Computed values

With HSE06 hybrid DFT, we obtain for wurtzite MgO [P63mc] (on the lattice of ZnO) a calculated smallest direct gap of 5.310 eV. Measurements on unstrained MgO (Fm-3m) find a band gap of 7.8 eV (direct).
With B3LYP, we obtain for Al3InSb4 [R3m] a calculated smallest direct gap of 1.819 eV.